First-principles data

monoclinic Ta3NbAs2P2 in Cm, monoclinic by DFT (PBEsol) → Voigt–Reuss–Hill shear modulus 108.4 GPa, Hill-averaged Young's modulus 275.4 GPa, highest Gamma-point phonon wavenumber of the calculated cell 404.2 cm⁻¹, mixing enthalpy with respect to Cm Nb2AsP and Cm Ta2AsP -0.490 meV/atom, Poisson's ratio (Voigt–Reuss–Hill average) 0.270, vL (polycrystal) 5.641 km/s
orthorhombic SiSSe in I2_12_12_1, orthorhombic by PET-OMAD-S (machine-learned potential) → Voigt–Reuss–Hill shear modulus 18.03 GPa, Hill-averaged Young's modulus 43.46 GPa, Poisson's ratio (Voigt–Reuss–Hill average) 0.205, vL (polycrystal) 3.861 km/s, transverse elastic wave velocity in the polycrystal 2.351 km/s, Debye characteristic temperature from elastic data 269.5 K
cubic copper selenophosphate (Cu3PSe4) in P-43m, cubic by SevenNet-l3i5 (machine-learned potential) → Voigt–Reuss–Hill shear modulus 16.27 GPa, Hill-averaged Young's modulus 45.07 GPa, C11 78.93 GPa, C12 58.16 GPa, C44 22.00 GPa, Poisson's ratio (Voigt–Reuss–Hill average) 0.385
tetragonal HgZnSi2Bi4 in I-4, tetragonal by SevenNet-l3i5 (machine-learned potential) → Voigt–Reuss–Hill shear modulus 8.79 GPa, Hill-averaged Young's modulus 24.43 GPa, C11 45.52 GPa, C12 35.46 GPa, C13 31.93 GPa, C33 43.71 GPa